Relaxed structures from a DFT study of the reaction PH2* → PH* + H* (decomposition of an adsorbed fragment; the group's H moves to a surface Ge atom that is two bonds from its site, and its P atom bonds to a surface Ge atom that is two bonds from its site) at the two atoms of one dimer (Ge-PH2 and Ge-H) on otherwise clean Ge(001)-2×1, strained by +1.5% in its plane

They can include metastable forms and reference structures, such as a clean host or a free molecule. Learned potentials proposed many of the starting structures, and made any amorphous part.

A slab (Ge112H35P), relaxed in r2SCAN+rVV10 with the first 64 atoms held:
148
Lattice="16.241 0 0 0 16.241 0 0 0 25" pbc="T T F"
H 2.03 0.848 6
H 6.09 0.848 6
H 10.151 0.848 6
H 14.211 0.848 6
H 2.03 3.212 6
H 6.09 3.212 6
H 10.151 3.212 6
H 14.211 3.212 6
H 2.03 4.908 6
H 6.09 4.908 6
H 10.151 4.908 6
H 14.211 4.908 6
H 2.03 7.272 6
H 6.09 7.272 6
H 10.151 7.272 6
H 14.211 7.272 6
H 2.03 8.969 6
H 6.09 8.969 6
H 10.151 8.969 6
H 14.211 8.969 6
H 2.03 11.333 6
H 6.09 11.333 6
H 10.151 11.333 6
H 14.211 11.333 6
H 2.03 13.029 6
H 6.09 13.029 6
H 10.151 13.029 6
H 14.211 13.029 6
H 2.03 15.393 6
H 6.09 15.393 6
H 10.151 15.393 6
H 14.211 15.393 6
Ge 2.03 2.03 6.987
Ge 6.09 2.03 6.987
Ge 10.151 2.03 6.987
Ge 14.211 2.03 6.987
Ge 2.03 6.09 6.987
Ge 6.09 6.09 6.987
Ge 10.151 6.09 6.987
Ge 14.211 6.09 6.987
Ge 2.03 10.151 6.987
Ge 6.09 10.151 6.987
Ge 10.151 10.151 6.987
Ge 14.211 10.151 6.987
Ge 2.03 14.211 6.987
Ge 6.09 14.211 6.987
Ge 10.151 14.211 6.987
Ge 14.211 14.211 6.987
Ge 0 2.03 8.387
Ge 4.06 2.03 8.387
Ge 8.12 2.03 8.387
Ge 12.181 2.03 8.387
Ge 0 6.09 8.387
Ge 4.06 6.09 8.387
Ge 8.12 6.09 8.387
Ge 12.181 6.09 8.387
Ge 0 10.151 8.387
Ge 4.06 10.151 8.387
Ge 8.12 10.151 8.387
Ge 12.181 10.151 8.387
Ge 0 14.211 8.387
Ge 4.06 14.211 8.387
Ge 8.12 14.211 8.387
Ge 12.181 14.211 8.387
Ge 16.211 0 9.792
Ge 4.082 4.065 9.799
Ge 8.072 4.065 9.792
Ge 12.177 4.069 9.8
Ge 16.172 4.061 9.78
Ge 4.106 8.11 9.76
Ge 8.101 8.115 9.767
Ge 12.252 8.102 9.761
Ge 16.23 8.118 9.781
Ge 4.069 12.19 9.774
Ge 8.074 12.185 9.771
Ge 12.228 12.201 9.757
Ge 16.189 12.185 9.772
Ge 4.122 16.236 9.785
Ge 8.105 16.236 9.795
Ge 12.205 16.23 9.812
Ge 10.189 8.071 11.034
Ge 10.16 12.23 11.031
Ge 2.058 0.001 11.08
Ge 1.991 4.059 11.082
Ge 10.108 4.094 11.138
Ge 2.065 8.119 11.081
Ge 1.999 12.182 11.082
Ge 6.094 8.09 11.232
Ge 6.063 12.204 11.244
Ge 10.144 16.214 11.163
Ge 14.216 -0.002 11.295
Ge 6.085 4.074 11.3
Ge 14.177 4.058 11.281
Ge 14.239 8.112 11.264
Ge 14.204 12.197 11.264
Ge 6.122 16.227 11.291
Ge 10.279 10.155 12.234
Ge 2.025 2.029 12.457
Ge 10.152 2.045 12.475
Ge 2.021 6.09 12.453
Ge 10.098 6.133 12.52
Ge 2.054 10.15 12.454
Ge 2.023 14.213 12.451
Ge 6.046 10.143 12.604
Ge 10.117 14.149 12.556
Ge 6.076 2.025 12.728
Ge 14.193 2.032 12.744
Ge 14.205 6.093 12.727
Ge 14.257 10.154 12.68
Ge 6.097 6.114 12.767
Ge 6.092 14.192 12.763
Ge 14.196 14.207 12.75
Ge 8.294 10.126 13.569
Ge 12.104 10.177 13.902
Ge 8.209 2.066 14.033
Ge 0.088 2.151 14.044
Ge 0.09 5.964 14.048
Ge 12.059 6.108 14.014
Ge 3.951 6.221 14.045
Ge 3.993 10.024 14.045
Ge 0.114 10.271 14.03
Ge 0.094 14.08 14.045
Ge 3.951 14.335 14.042
Ge 3.955 1.905 14.052
Ge 12.055 1.958 14.053
Ge 12.061 14.273 14.08
Ge 8.207 6.203 14.16
Ge 8.17 14.032 14.21
Ge 3.06 4.063 14.819
Ge 1.001 8.117 14.813
Ge 3.073 12.174 14.812
Ge 0.988 16.237 14.817
Ge 9.196 16.195 14.864
Ge 11.439 4.053 15.242
Ge 11.433 8.195 15.179
Ge 8.937 8.441 15.21
Ge 8.98 11.791 15.218
Ge 11.479 12.145 15.236
Ge 8.923 4.095 15.28
Ge 11.57 0.003 15.579
Ge 0.659 4.056 15.63
Ge 3.405 8.123 15.636
Ge 0.669 12.17 15.627
Ge 3.391 16.237 15.636
H 11.942 8.258 16.631
H 8.414 4.014 16.731
P 8.233 10.124 16.822
H 9.346 10.111 17.711

A slab (Ge112H35P), relaxed in r2SCAN+rVV10 with the first 64 atoms held:
148
Lattice="16.241 0 0 0 16.241 0 0 0 25" pbc="T T F"
H 2.03 0.848 6
H 6.09 0.848 6
H 10.151 0.848 6
H 14.211 0.848 6
H 2.03 3.212 6
H 6.09 3.212 6
H 10.151 3.212 6
H 14.211 3.212 6
H 2.03 4.908 6
H 6.09 4.908 6
H 10.151 4.908 6
H 14.211 4.908 6
H 2.03 7.272 6
H 6.09 7.272 6
H 10.151 7.272 6
H 14.211 7.272 6
H 2.03 8.969 6
H 6.09 8.969 6
H 10.151 8.969 6
H 14.211 8.969 6
H 2.03 11.333 6
H 6.09 11.333 6
H 10.151 11.333 6
H 14.211 11.333 6
H 2.03 13.029 6
H 6.09 13.029 6
H 10.151 13.029 6
H 14.211 13.029 6
H 2.03 15.393 6
H 6.09 15.393 6
H 10.151 15.393 6
H 14.211 15.393 6
Ge 2.03 2.03 6.987
Ge 6.09 2.03 6.987
Ge 10.151 2.03 6.987
Ge 14.211 2.03 6.987
Ge 2.03 6.09 6.987
Ge 6.09 6.09 6.987
Ge 10.151 6.09 6.987
Ge 14.211 6.09 6.987
Ge 2.03 10.151 6.987
Ge 6.09 10.151 6.987
Ge 10.151 10.151 6.987
Ge 14.211 10.151 6.987
Ge 2.03 14.211 6.987
Ge 6.09 14.211 6.987
Ge 10.151 14.211 6.987
Ge 14.211 14.211 6.987
Ge 0 2.03 8.387
Ge 4.06 2.03 8.387
Ge 8.12 2.03 8.387
Ge 12.181 2.03 8.387
Ge 0 6.09 8.387
Ge 4.06 6.09 8.387
Ge 8.12 6.09 8.387
Ge 12.181 6.09 8.387
Ge 0 10.151 8.387
Ge 4.06 10.151 8.387
Ge 8.12 10.151 8.387
Ge 12.181 10.151 8.387
Ge 0 14.211 8.387
Ge 4.06 14.211 8.387
Ge 8.12 14.211 8.387
Ge 12.181 14.211 8.387
Ge 4.115 0 9.779
Ge 8.091 0.001 9.784
Ge 12.206 0.005 9.802
Ge 16.207 -0.001 9.793
Ge 4.073 4.053 9.775
Ge 8.088 4.062 9.781
Ge 12.237 4.058 9.764
Ge 16.195 4.059 9.767
Ge 4.098 8.127 9.759
Ge 8.105 8.118 9.776
Ge 12.24 8.123 9.78
Ge 16.213 8.123 9.787
Ge 4.082 12.181 9.796
Ge 8.083 12.182 9.792
Ge 12.2 12.174 9.787
Ge 16.178 12.181 9.774
Ge 10.171 4.028 11.065
Ge 2.004 4.054 11.081
Ge 2.055 8.125 11.078
Ge 10.172 8.153 11.087
Ge 1.991 12.182 11.081
Ge 10.141 12.187 11.112
Ge 2.056 16.237 11.079
Ge 10.134 16.238 11.122
Ge 6.07 4.027 11.248
Ge 6.092 8.146 11.228
Ge 14.22 4.053 11.264
Ge 14.226 8.135 11.291
Ge 6.085 12.2 11.287
Ge 14.194 12.182 11.271
Ge 6.106 16.23 11.28
Ge 14.208 16.235 11.291
Ge 2.045 6.092 12.44
Ge 10.416 6.075 12.358
Ge 2.022 2.026 12.455
Ge 10.139 2.044 12.489
Ge 2.018 10.149 12.455
Ge 10.166 10.151 12.485
Ge 2.022 14.211 12.458
Ge 10.12 14.214 12.489
Ge 5.981 6.092 12.616
Ge 6.084 2.024 12.735
Ge 14.197 2.031 12.724
Ge 14.258 6.083 12.704
Ge 6.064 10.15 12.715
Ge 14.171 10.167 12.741
Ge 14.174 14.202 12.737
Ge 6.118 14.217 12.764
Ge 8.248 6.089 13.635
Ge 3.958 1.891 14.04
Ge 0.085 2.156 14.038
Ge 0.126 5.971 14.031
Ge 3.949 10.037 14.041
Ge 0.073 10.287 14.039
Ge 8.198 10.254 14.016
Ge 0.075 14.085 14.036
Ge 3.965 14.342 14.04
Ge 8.206 1.91 14.066
Ge 12.084 2.155 14.056
Ge 12.177 5.958 14.058
Ge 3.95 6.217 14.063
Ge 12.044 10.285 14.066
Ge 12.057 14.041 14.072
Ge 8.254 14.277 14.075
Ge 3.064 4.043 14.81
Ge 0.99 8.14 14.812
Ge 3.057 12.195 14.816
Ge 0.977 16.236 14.811
Ge 11.171 16.225 14.781
Ge 9.147 4.095 14.956
Ge 9.049 8.079 14.954
Ge 11.558 8.094 15.123
Ge 8.987 12.228 15.309
Ge 0.666 4.063 15.622
Ge 3.398 8.14 15.639
Ge 0.655 12.186 15.625
Ge 3.381 16.236 15.633
Ge 8.802 16.231 15.615
Ge 11.617 4.084 15.653
Ge 11.539 12.162 15.713
H 6.883 6.146 16.059
P 8.307 6.102 16.15
H 11.808 8.065 16.645
H 8.252 12.181 16.669

A slab (Ge112H35P), relaxed in r2SCAN+rVV10 with the first 64 atoms held:
148
Lattice="16.241 0 0 0 16.241 0 0 0 25" pbc="T T F"
H 2.03 0.848 6
H 6.09 0.848 6
H 10.151 0.848 6
H 14.211 0.848 6
H 2.03 3.212 6
H 6.09 3.212 6
H 10.151 3.212 6
H 14.211 3.212 6
H 2.03 4.908 6
H 6.09 4.908 6
H 10.151 4.908 6
H 14.211 4.908 6
H 2.03 7.272 6
H 6.09 7.272 6
H 10.151 7.272 6
H 14.211 7.272 6
H 2.03 8.969 6
H 6.09 8.969 6
H 10.151 8.969 6
H 14.211 8.969 6
H 2.03 11.333 6
H 6.09 11.333 6
H 10.151 11.333 6
H 14.211 11.333 6
H 2.03 13.029 6
H 6.09 13.029 6
H 10.151 13.029 6
H 14.211 13.029 6
H 2.03 15.393 6
H 6.09 15.393 6
H 10.151 15.393 6
H 14.211 15.393 6
Ge 2.03 2.03 6.987
Ge 6.09 2.03 6.987
Ge 10.151 2.03 6.987
Ge 14.211 2.03 6.987
Ge 2.03 6.09 6.987
Ge 6.09 6.09 6.987
Ge 10.151 6.09 6.987
Ge 14.211 6.09 6.987
Ge 2.03 10.151 6.987
Ge 6.09 10.151 6.987
Ge 10.151 10.151 6.987
Ge 14.211 10.151 6.987
Ge 2.03 14.211 6.987
Ge 6.09 14.211 6.987
Ge 10.151 14.211 6.987
Ge 14.211 14.211 6.987
Ge 0 2.03 8.387
Ge 4.06 2.03 8.387
Ge 8.12 2.03 8.387
Ge 12.181 2.03 8.387
Ge 0 6.09 8.387
Ge 4.06 6.09 8.387
Ge 8.12 6.09 8.387
Ge 12.181 6.09 8.387
Ge 0 10.151 8.387
Ge 4.06 10.151 8.387
Ge 8.12 10.151 8.387
Ge 12.181 10.151 8.387
Ge 0 14.211 8.387
Ge 4.06 14.211 8.387
Ge 8.12 14.211 8.387
Ge 12.181 14.211 8.387
Ge 4.124 0.004 9.789
Ge 8.103 0.002 9.792
Ge 12.211 0.009 9.805
Ge 16.211 0.002 9.792
Ge 12.226 4.04 9.758
Ge 4.068 4.051 9.773
Ge 8.073 4.056 9.769
Ge 16.187 4.056 9.775
Ge 4.114 8.131 9.766
Ge 8.105 8.128 9.77
Ge 12.26 8.138 9.755
Ge 16.235 8.124 9.781
Ge 4.082 12.176 9.798
Ge 8.062 12.177 9.792
Ge 12.171 12.172 9.802
Ge 16.171 12.18 9.781
Ge 10.156 4.005 11.028
Ge 10.2 8.168 11.026
Ge 2.058 0 11.082
Ge 10.147 0.021 11.142
Ge 1.998 4.059 11.082
Ge 2.069 8.123 11.083
Ge 10.097 12.15 11.139
Ge 1.991 12.182 11.081
Ge 6.062 4.038 11.242
Ge 6.103 8.154 11.245
Ge 6.126 0.005 11.299
Ge 14.215 0.01 11.297
Ge 14.199 4.044 11.268
Ge 14.243 8.125 11.262
Ge 6.078 12.168 11.309
Ge 14.171 12.184 11.282
Ge 10.283 6.087 12.225
Ge 2.018 2.029 12.455
Ge 10.124 2.065 12.531
Ge 2.053 6.09 12.453
Ge 10.082 10.106 12.523
Ge 2.022 10.153 12.455
Ge 2.023 14.211 12.455
Ge 10.131 14.203 12.48
Ge 6.055 6.094 12.611
Ge 14.254 6.088 12.686
Ge 14.211 10.146 12.724
Ge 6.088 14.21 12.749
Ge 14.198 14.212 12.74
Ge 14.176 2.038 12.761
Ge 6.09 2.051 12.757
Ge 6.113 10.132 12.783
Ge 8.308 6.116 13.574
Ge 12.092 6.082 13.893
Ge 3.951 1.909 14.043
Ge 0.085 2.162 14.047
Ge 0.115 5.967 14.034
Ge 3.993 6.219 14.044
Ge 3.955 10.027 14.042
Ge 12.07 10.098 14.031
Ge 0.091 14.089 14.047
Ge 3.953 14.337 14.049
Ge 12.026 1.975 14.081
Ge 0.093 10.275 14.051
Ge 8.212 14.078 14.077
Ge 12.069 14.346 14.066
Ge 8.18 2.181 14.181
Ge 8.22 10.145 14.195
Ge 0.987 0.006 14.817
Ge 3.072 4.069 14.813
Ge 1.003 8.12 14.816
Ge 3.057 12.181 14.821
Ge 11.125 12.21 14.857
Ge 9.15 16.237 14.872
Ge 11.435 4.111 15.194
Ge 8.946 4.434 15.212
Ge 8.873 7.837 15.206
Ge 11.371 8.033 15.198
Ge 3.388 0.004 15.632
Ge 11.534 0.027 15.632
Ge 0.67 4.068 15.629
Ge 3.406 8.124 15.63
Ge 0.655 12.184 15.633
Ge 8.753 12.16 15.672
H 11.928 4.226 16.649
H 7.038 6.102 16.604
H 11.922 7.986 16.635
P 8.426 6.121 16.94

A slab (Ge112H35P), relaxed in r2SCAN+rVV10 with the first 64 atoms held:
148
Lattice="16.241 0 0 0 16.241 0 0 0 25" pbc="T T F"
H 2.03 0.848 6
H 6.09 0.848 6
H 10.151 0.848 6
H 14.211 0.848 6
H 2.03 3.212 6
H 6.09 3.212 6
H 10.151 3.212 6
H 14.211 3.212 6
H 2.03 4.908 6
H 6.09 4.908 6
H 10.151 4.908 6
H 14.211 4.908 6
H 2.03 7.272 6
H 6.09 7.272 6
H 10.151 7.272 6
H 14.211 7.272 6
H 2.03 8.969 6
H 6.09 8.969 6
H 10.151 8.969 6
H 14.211 8.969 6
H 2.03 11.333 6
H 6.09 11.333 6
H 10.151 11.333 6
H 14.211 11.333 6
H 2.03 13.029 6
H 6.09 13.029 6
H 10.151 13.029 6
H 14.211 13.029 6
H 2.03 15.393 6
H 6.09 15.393 6
H 10.151 15.393 6
H 14.211 15.393 6
Ge 2.03 2.03 6.987
Ge 6.09 2.03 6.987
Ge 10.151 2.03 6.987
Ge 14.211 2.03 6.987
Ge 2.03 6.09 6.987
Ge 6.09 6.09 6.987
Ge 10.151 6.09 6.987
Ge 14.211 6.09 6.987
Ge 2.03 10.151 6.987
Ge 6.09 10.151 6.987
Ge 10.151 10.151 6.987
Ge 14.211 10.151 6.987
Ge 2.03 14.211 6.987
Ge 6.09 14.211 6.987
Ge 10.151 14.211 6.987
Ge 14.211 14.211 6.987
Ge 0 2.03 8.387
Ge 4.06 2.03 8.387
Ge 8.12 2.03 8.387
Ge 12.181 2.03 8.387
Ge 0 6.09 8.387
Ge 4.06 6.09 8.387
Ge 8.12 6.09 8.387
Ge 12.181 6.09 8.387
Ge 0 10.151 8.387
Ge 4.06 10.151 8.387
Ge 8.12 10.151 8.387
Ge 12.181 10.151 8.387
Ge 0 14.211 8.387
Ge 4.06 14.211 8.387
Ge 8.12 14.211 8.387
Ge 12.181 14.211 8.387
Ge 4.115 0.005 9.784
Ge 8.084 0.003 9.782
Ge 12.206 0.01 9.804
Ge 16.207 0.001 9.791
Ge 8.073 4.047 9.782
Ge 12.241 4.032 9.765
Ge 4.069 4.053 9.772
Ge 16.196 4.06 9.765
Ge 4.111 8.13 9.763
Ge 8.109 8.126 9.772
Ge 12.256 8.139 9.764
Ge 16.221 8.124 9.79
Ge 4.079 12.174 9.795
Ge 8.073 12.184 9.8
Ge 12.183 12.178 9.806
Ge 16.176 12.177 9.774
Ge 10.169 4.033 11.044
Ge 10.196 8.181 11.034
Ge 2.052 -0.001 11.079
Ge 10.127 0.025 11.121
Ge 2.001 4.063 11.081
Ge 2.066 8.123 11.08
Ge 10.115 12.128 11.15
Ge 1.99 12.177 11.081
Ge 6.058 4.046 11.245
Ge 6.101 8.149 11.236
Ge 6.111 0.012 11.291
Ge 14.209 0.003 11.295
Ge 14.221 4.072 11.26
Ge 14.231 8.132 11.284
Ge 6.078 12.158 11.295
Ge 14.19 12.16 11.275
Ge 10.308 6.102 12.246
Ge 2.022 2.03 12.448
Ge 2.021 14.211 12.449
Ge 2.05 6.092 12.455
Ge 2.017 10.149 12.459
Ge 10.126 10.101 12.54
Ge 10.135 14.236 12.475
Ge 10.094 2.031 12.561
Ge 6.06 6.1 12.619
Ge 14.219 2.053 12.723
Ge 14.217 6.093 12.712
Ge 6.054 14.205 12.717
Ge 14.21 14.195 12.718
Ge 6.077 2.056 12.754
Ge 6.109 10.127 12.769
Ge 14.16 10.146 12.756
Ge 8.317 6.125 13.573
Ge 3.944 1.913 14.039
Ge 0.097 2.17 14.042
Ge 0.103 5.974 14.025
Ge 12.071 6.015 13.964
Ge 3.993 6.222 14.046
Ge 3.958 10.02 14.042
Ge 0.072 10.275 14.039
Ge 12.091 14.018 14.035
Ge 0.089 14.08 14.039
Ge 8.175 14.104 14.026
Ge 3.942 14.33 14.046
Ge 12.103 2.241 14.06
Ge 12.026 10.226 14.08
Ge 8.137 2.296 14.214
Ge 8.224 10.073 14.153
Ge 0.979 0.002 14.803
Ge 11.454 0.012 14.822
Ge 8.97 0.051 14.806
Ge 3.068 4.076 14.81
Ge 0.992 8.127 14.812
Ge 3.053 12.169 14.816
Ge 9.082 4.515 15.246
Ge 8.949 7.831 15.206
Ge 11.45 8.072 15.165
Ge 9.017 12.137 15.326
Ge 3.381 0.004 15.625
Ge 0.666 4.079 15.625
Ge 11.605 4.179 15.622
Ge 3.399 8.123 15.632
Ge 0.651 12.174 15.627
Ge 11.572 12.151 15.673
H 7.033 6.157 16.514
H 11.918 7.993 16.632
H 8.305 12.243 16.693
P 8.394 6.188 16.947

A slab (Ge112H35P), relaxed in r2SCAN+rVV10 with the first 64 atoms held:
148
Lattice="16.241 0 0 0 16.241 0 0 0 25" pbc="T T F"
H 2.03 0.848 6
H 6.09 0.848 6
H 10.151 0.848 6
H 14.211 0.848 6
H 2.03 3.212 6
H 6.09 3.212 6
H 10.151 3.212 6
H 14.211 3.212 6
H 2.03 4.908 6
H 6.09 4.908 6
H 10.151 4.908 6
H 14.211 4.908 6
H 2.03 7.272 6
H 6.09 7.272 6
H 10.151 7.272 6
H 14.211 7.272 6
H 2.03 8.969 6
H 6.09 8.969 6
H 10.151 8.969 6
H 14.211 8.969 6
H 2.03 11.333 6
H 6.09 11.333 6
H 10.151 11.333 6
H 14.211 11.333 6
H 2.03 13.029 6
H 6.09 13.029 6
H 10.151 13.029 6
H 14.211 13.029 6
H 2.03 15.393 6
H 6.09 15.393 6
H 10.151 15.393 6
H 14.211 15.393 6
Ge 2.03 2.03 6.987
Ge 6.09 2.03 6.987
Ge 10.151 2.03 6.987
Ge 14.211 2.03 6.987
Ge 2.03 6.09 6.987
Ge 6.09 6.09 6.987
Ge 10.151 6.09 6.987
Ge 14.211 6.09 6.987
Ge 2.03 10.151 6.987
Ge 6.09 10.151 6.987
Ge 10.151 10.151 6.987
Ge 14.211 10.151 6.987
Ge 2.03 14.211 6.987
Ge 6.09 14.211 6.987
Ge 10.151 14.211 6.987
Ge 14.211 14.211 6.987
Ge 0 2.03 8.387
Ge 4.06 2.03 8.387
Ge 8.121 2.03 8.387
Ge 12.181 2.03 8.387
Ge 0 6.09 8.387
Ge 4.06 6.09 8.387
Ge 8.121 6.09 8.387
Ge 12.181 6.09 8.387
Ge 0 10.151 8.387
Ge 4.06 10.151 8.387
Ge 8.121 10.151 8.387
Ge 12.181 10.151 8.387
Ge 0 14.211 8.387
Ge 4.06 14.211 8.387
Ge 8.121 14.211 8.387
Ge 12.181 14.211 8.387
Ge 4.131 0.002 9.779
Ge 8.116 0.006 9.786
Ge 12.247 0.003 9.78
Ge 16.231 0 9.786
Ge 4.08 4.06 9.781
Ge 8.066 4.059 9.773
Ge 12.222 4.05 9.761
Ge 16.194 4.058 9.772
Ge 4.121 8.124 9.78
Ge 8.1 8.121 9.778
Ge 12.227 8.128 9.786
Ge 16.223 8.122 9.784
Ge 4.06 12.187 9.779
Ge 8.064 12.179 9.787
Ge 12.163 12.167 9.808
Ge 16.165 12.182 9.778
Ge 10.15 4.014 11.034
Ge 2.074 -0.001 11.079
Ge 2.005 4.061 11.082
Ge 2.062 8.124 11.081
Ge 10.16 8.118 11.093
Ge 1.981 12.187 11.079
Ge 10.192 16.218 11.088
Ge 10.085 12.132 11.155
Ge 6.126 0.01 11.275
Ge 14.203 4.045 11.259
Ge 6.07 4.067 11.27
Ge 6.12 8.142 11.277
Ge 14.227 8.133 11.274
Ge 6.051 12.218 11.252
Ge 14.172 12.192 11.277
Ge 14.243 16.23 11.277
Ge 10.179 6.037 12.354
Ge 2.041 2.03 12.45
Ge 10.157 2.024 12.457
Ge 2.043 6.093 12.452
Ge 2.014 10.155 12.45
Ge 2.035 14.213 12.46
Ge 10.197 14.204 12.456
Ge 10.104 10.076 12.563
Ge 6.1 2.042 12.725
Ge 14.232 2.024 12.717
Ge 6.088 6.1 12.713
Ge 14.251 6.08 12.687
Ge 6.054 10.204 12.693
Ge 14.199 10.162 12.726
Ge 6.119 14.232 12.731
Ge 14.194 14.214 12.744
Ge 8.284 5.882 13.894
Ge 12.104 6.065 13.942
Ge 3.974 1.917 14.04
Ge 12.115 1.861 14.042
Ge 0.11 2.151 14.038
Ge 0.11 5.964 14.041
Ge 3.948 10.058 14.027
Ge 12.061 10.223 14.033
Ge 0.083 10.289 14.047
Ge 0.091 14.088 14.041
Ge 8.264 14.152 14.024
Ge 12.065 14.271 14.04
Ge 3.984 14.356 14.042
Ge 8.222 2.181 14.052
Ge 3.974 6.231 14.052
Ge 8.095 10.493 14.118
Ge 9.163 0.046 14.781
Ge 11.164 3.97 14.834
Ge 3.074 4.071 14.813
Ge 0.986 8.132 14.806
Ge 3.063 12.213 14.814
Ge 1.003 16.236 14.814
Ge 9.024 7.903 15.021
Ge 11.496 8.114 15.194
Ge 11.365 12.251 15.273
H 6.474 8.372 15.51
Ge 3.407 0.014 15.629
Ge 0.67 4.057 15.627
Ge 8.76 4.086 15.632
Ge 3.391 8.15 15.62
Ge 0.661 12.192 15.634
Ge 11.544 16.203 15.595
Ge 8.823 12.35 15.707
P 7.507 9.166 16.104
H 12.08 12.213 16.643
H 11.864 8.023 16.687

A slab (Ge112H35P), relaxed in r2SCAN+rVV10 with the first 64 atoms held:
148
Lattice="16.241 0 0 0 16.241 0 0 0 25" pbc="T T F"
H 2.03 0.848 6
H 6.09 0.848 6
H 10.151 0.848 6
H 14.211 0.848 6
H 2.03 3.212 6
H 6.09 3.212 6
H 10.151 3.212 6
H 14.211 3.212 6
H 2.03 4.908 6
H 6.09 4.908 6
H 10.151 4.908 6
H 14.211 4.908 6
H 2.03 7.272 6
H 6.09 7.272 6
H 10.151 7.272 6
H 14.211 7.272 6
H 2.03 8.969 6
H 6.09 8.969 6
H 10.151 8.969 6
H 14.211 8.969 6
H 2.03 11.333 6
H 6.09 11.333 6
H 10.151 11.333 6
H 14.211 11.333 6
H 2.03 13.029 6
H 6.09 13.029 6
H 10.151 13.029 6
H 14.211 13.029 6
H 2.03 15.393 6
H 6.09 15.393 6
H 10.151 15.393 6
H 14.211 15.393 6
Ge 2.03 2.03 6.987
Ge 6.09 2.03 6.987
Ge 10.151 2.03 6.987
Ge 14.211 2.03 6.987
Ge 2.03 6.09 6.987
Ge 6.09 6.09 6.987
Ge 10.151 6.09 6.987
Ge 14.211 6.09 6.987
Ge 2.03 10.151 6.987
Ge 6.09 10.151 6.987
Ge 10.151 10.151 6.987
Ge 14.211 10.151 6.987
Ge 2.03 14.211 6.987
Ge 6.09 14.211 6.987
Ge 10.151 14.211 6.987
Ge 14.211 14.211 6.987
Ge 0 2.03 8.387
Ge 4.06 2.03 8.387
Ge 8.121 2.03 8.387
Ge 12.181 2.03 8.387
Ge 0 6.09 8.387
Ge 4.06 6.09 8.387
Ge 8.121 6.09 8.387
Ge 12.181 6.09 8.387
Ge 0 10.151 8.387
Ge 4.06 10.151 8.387
Ge 8.121 10.151 8.387
Ge 12.181 10.151 8.387
Ge 0 14.211 8.387
Ge 4.06 14.211 8.387
Ge 8.121 14.211 8.387
Ge 12.181 14.211 8.387
Ge 8.104 -0.001 9.793
Ge 16.212 -0.001 9.793
Ge 4.083 4.064 9.799
Ge 8.061 4.064 9.793
Ge 12.17 4.067 9.803
Ge 16.172 4.06 9.781
Ge 4.113 8.109 9.764
Ge 8.105 8.113 9.77
Ge 12.259 8.103 9.756
Ge 16.234 8.118 9.781
Ge 4.067 12.19 9.773
Ge 8.074 12.186 9.77
Ge 12.225 12.201 9.758
Ge 16.186 12.186 9.774
Ge 4.125 16.237 9.789
Ge 12.212 16.231 9.806
Ge 10.2 8.074 11.03
Ge 10.157 12.234 11.033
Ge 2.059 0.001 11.081
Ge 1.99 4.059 11.081
Ge 10.095 4.091 11.141
Ge 2.069 8.119 11.082
Ge 1.998 12.182 11.083
Ge 10.148 16.217 11.144
Ge 6.101 8.084 11.242
Ge 6.061 12.205 11.239
Ge 6.078 4.074 11.31
Ge 14.172 4.056 11.28
Ge 14.243 8.115 11.261
Ge 14.199 12.198 11.266
Ge 6.127 16.235 11.3
Ge 14.217 16.231 11.296
Ge 10.283 10.154 12.235
Ge 2.023 2.03 12.456
Ge 10.13 2.036 12.484
Ge 2.022 6.089 12.453
Ge 10.078 6.136 12.525
Ge 2.054 10.151 12.455
Ge 2.02 14.213 12.454
Ge 10.124 14.174 12.533
Ge 6.049 10.147 12.601
Ge 6.088 2.031 12.747
Ge 14.199 2.029 12.738
Ge 14.213 6.093 12.722
Ge 14.256 10.153 12.682
Ge 6.113 6.109 12.784
Ge 6.093 14.19 12.758
Ge 14.179 14.205 12.76
Ge 8.296 10.126 13.566
Ge 12.097 10.158 13.898
Ge 3.954 1.906 14.05
Ge 0.09 2.148 14.047
Ge 0.093 5.962 14.05
Ge 12.072 6.136 14.028
Ge 3.955 6.218 14.042
Ge 3.995 10.024 14.045
Ge 0.115 10.271 14.033
Ge 0.086 14.076 14.046
Ge 3.952 14.335 14.042
Ge 12.071 1.894 14.067
Ge 8.208 2.163 14.083
Ge 12.03 14.273 14.08
Ge 8.217 6.103 14.2
Ge 8.181 14.057 14.183
Ge 3.058 4.063 14.819
Ge 1.003 8.117 14.813
Ge 3.075 12.174 14.812
Ge 0.987 16.231 14.816
Ge 9.148 0.005 14.871
Ge 11.123 4.028 14.854
Ge 11.38 8.204 15.196
Ge 8.882 8.407 15.2
Ge 8.963 11.802 15.207
Ge 11.451 12.136 15.194
Ge 0.656 4.054 15.633
Ge 3.406 8.12 15.632
Ge 0.671 12.169 15.628
Ge 3.389 16.238 15.633
Ge 11.534 16.217 15.635
Ge 8.754 4.082 15.676
H 11.915 8.252 16.64
H 11.925 12.02 16.655
P 8.206 10.128 16.798
H 9.294 10.113 17.718
